| Compound | Space group | Case | Functional | Remark | Result |
|---|---|---|---|---|---|
| Zr2Zn3Al3 | Pmmm, No. 47 | scandium replacing zirconium (ScZr), site fraction 1/8 | PBEsol | doubtful | substitution energy 0.20 eV |
| Mo2Co3Si4 | Imm2 | (010) surface, 11.6 Å film | r²SCAN | - | work function 4.63 eV |
| Cd3SeTe2 | Cm | Sb substituting for Te (site 3 of 4), 1 in 12 | r²SCAN | - | lattice constant a 15.10 Å; lattice constant b 4.469 Å; lattice constant c 12.95 Å; mean distance from the doped site to its 4 nearest neighbours 2.768 Å; change in volume per atom -0.164 % |
| Sc6Ga2O | Fm-3m, No. 225 | neutral gallium-on-scandium antisite defect (GaSc), 36-atom simulation cell | HISS | - | density of states within about 0.4 eV of the Fermi level 0.746 states/eV per atom |
| beta-Cr2N | P-31m | Fe substituting for Cr, 16.7% Fe | PBEsol+DMFT | - | largest lasting moment of a d shell in the paramagnet 1.226 μB; largest instantaneous moment of a d shell 2.193 μB |
| HfNiCuIn | P-3m1, No. 164 | neutral hafnium-on-copper antisite defect (HfCu), 32-atom host supercell, chemical potentials taken from the elemental phases | PBEsol | - | formation energy 2.06 eV |
| (101)-oriented Y2Ti2O5S2 surface | I4/mmm, No. 139 | t_film = 11.1 Å | PET-OMAD-S (machine-learned potential) | - | surface energy 0.99 J/m² |
| corundum-type V2O3 | R-3c, No. 167 | phosphorus replacing oxygen (P_O), site fraction 1/24 | PBEsol | - | density of states within about 0.4 eV of the Fermi level 0.579 states/eV per atom; spin polarisation near the Fermi level 26.28 %; net spin moment of the cell 16.36 μB; largest spin moment on one atom 0.990 μB |